Simulation summary

monoclinic ordered Ga0.5Al1.5O3 in Cm, neutral vacancy on the Al sublattice (site 3 of 3), relative to the pure elements, supercell of 30 atoms
functional: GGA-PBEsol
defect formation energy: 12.76 eV

(0001)-oriented hexagonal NbC surface in P6_3/mmc, 6.7 Å slab
functional: GGA-PBE
mean nearest-neighbor separation: 2.120 angstrom
z_max − z_min of the slab's atomic positions: 4.568 angstrom
minimum interatomic distance: 2.091 angstrom

Mn3Ir in P63/mmc, (10-10) surface, 4.5 Å film
functional: WC
remark: doubtful: it includes the strain energy of another functional's geometry
surface formation energy: 3.16 J/m²

monoclinic Ta5NbC6 in P2/m
functional: WC
D(E) averaged from about 0.4 eV below to about 0.4 eV above EF: 0.318 states/eV per atom

tetragonal HfZrTiGeO8 in I-4
functional: GGA-PBEsol
hole effective mass (harmonic mean over directions): 2.027 mₑ

Li2AuAlAs2 in R3m
functional: GGA-PBEsol
unit cell dimension a: 4.253 angstrom
lattice parameter c: 20.71 angstrom

monoclinic Hf3CN2 in C2/m, neutral vacancy on the C sublattice, relative to the pure elements, supercell of 30 atoms
functional: r²SCAN
defect formation energy: 2.48 eV

(11-20)-oriented rhombohedral Ca2N surface in R-3m, 8.9 Å slab
functional: optB86b-vdW
remark: doubtful: it includes the strain energy of another functional's geometry
surface formation energy: 0.97 J/m²